{"compound": "Rh4SnSb3 (rhodium tin antimonide)", "space_group": "No. 6", "method": "DFT (r2SCAN)", "principal component of the electric field gradient at the tin site [×10²¹ V/m²]": 11.8, "quadrupole asymmetry parameter for tin": 0.55}
{"compound": "YbPuSi2O7", "space_group": "No. 5", "method": "DFT (r2SCAN)", "distance between the nearest silicon and oxygen atoms [Å]": 1.62, "distance between the nearest ytterbium and oxygen atoms [Å]": 2.25, "distance between the nearest plutonium and oxygen atoms [Å]": 2.28}
{"compound": "CaSmCuO3Cl", "space_group": "No. 129", "method": "hybrid DFT (HSE06)", "remark": "4f levels left out", "calculated minimum vertical gap between the valence and conduction bands [eV]": 3.58}
{"compound": "K2VS3", "space_group": "P-1", "method": "r2SCAN+rVV10 shifted to the HSE06 gap", "calculated E_onset − Eg [eV]": 0.12, "direct optical absorption onset E_onset at 10 μm⁻¹ [eV]": 2.77, "optical absorption coefficient for vertical transitions at a wavelength of 589 nm [per μm]": 0.00, "theoretical maximum power conversion efficiency of a 0.5 μm thick solar cell from direct absorption [%]": 15.0}
{"compound": "Ho3Ir intermetallic", "space_group": "No. 62", "method": "DFT (r2SCAN)", "orbital-resolved DOS at EF for Ho 5d (eV⁻¹ per Ho atom)": 0.90, "orbital-resolved DOS at EF for Ir 5d (eV⁻¹ per Ir atom)": 0.24}
{"compound": "Ag2AuAl intermetallic", "space_group": "No. 129", "method": "DFT (r2SCAN)", "ε2^inter(0.5 eV)": 54, "ε2^inter(0.75 eV)": 31, "ε2^inter(1 eV)": 37, "ε2^inter(1.25 eV)": 31, "ε2^inter(1.5 eV)": 19, "ε2^inter(2 eV)": 16}
{"compound": "Ca2LaZn2In2", "space_group": "R-3m", "method": "DFT (r2SCAN)", "spectral extent of optical hyperbolicity [eV]": 0.00, "average interband contribution to Im(ε) in the 800–2500 nm range": 29}
{"compound": "BaRhAgSn2 intermetallic", "space_group": "No. 119", "method": "DFT (r2SCAN)", "ε2^inter(0.5 eV)": 34, "ε2^inter(0.75 eV)": 19, "ε2^inter(1 eV)": 16, "ε2^inter(1.25 eV)": 14, "ε2^inter(1.5 eV)": 9.2, "ε2^inter(2 eV)": 8.4}
{"compound": "SrCdGeS4", "space_group": "No. 40", "method": "r2SCAN+rVV10", "4d-projected electron count per Cd site in the occupied bands": 10, "occupied Cd 4d band center relative to the valence band maximum [eV]": -7.61, "4s-projected electron count per Ge site in the occupied bands": 1.2, "occupied Ge 4s band center relative to the valence band maximum [eV]": -9.83, "4p-projected electron count per Ge site in the occupied bands": 2.2, "3p-projected electron count per S site in the occupied bands": 4.9}
{"compound": "PTeS3", "space_group": "No. 14", "method": "r2SCAN+rVV10", "average partial charge on phosphorus by Bader partitioning [e]": 1.29, "average partial charge on tellurium by Bader partitioning [e]": 0.68, "average partial charge on sulfur by Bader partitioning [e]": -0.66}
{"compound": "ScFeC2 (scandium iron carbide)", "space_group": "No. 129", "method": "DFT (r2SCAN)", "spectral reflectance R(λ) at 450 nm [%]": 43, "spectral reflectance R(λ) at 550 nm [%]": 50, "spectral reflectance R(λ) at 633 nm [%]": 50, "spectral reflectance R(λ) at 650 nm [%]": 50}
{"compound": "Fr5CuSb2 (francium copper antimonide)", "space_group": "No. 166", "method": "r2SCAN+rVV10", "principal component of the electric field gradient at the copper site [×10²¹ V/m²]": -8.07, "quadrupole asymmetry parameter for copper": 0.00, "modulus of the copper nuclear quadrupole coupling e²Qq/h [MHz]": 42.9, "Cu NQR frequency ν_NQR (highest line) [MHz]": 21.5, "principal component of the electric field gradient at the antimony site [×10²¹ V/m²]": 0.133, "quadrupole asymmetry parameter for antimony": 0.00}
{"compound": "Y2MgAu3Ga4 intermetallic", "space_group": "No. 115", "method": "DFT (r2SCAN)", "4p-projected electron count per Ga site in the occupied bands": 2.6, "occupied Ga 4p band centre relative to EF [eV]": -3.02}
{"compound": "MgCo4(P2O7)4", "space_group": "No. 1", "method": "r2SCAN+U", "fully spin-polarised energy range at the top of the valence band [eV]": 0.10, "spin splitting between the conduction band edges [eV]": 1.15}
{"compound": "Zn3Al intermetallic", "space_group": "No. 47", "method": "DFT (r2SCAN)", "spectral position of the reflectivity minimum [nm]": 520, "reflectivity at the bottom of the spectral dip [%]": 75}
{"compound": "CaAu6Ga", "space_group": "P4/mmm", "method": "DFT (r2SCAN)", "ε2^inter(3 eV)": 7.7, "ε2^inter(5 eV)": 5.3}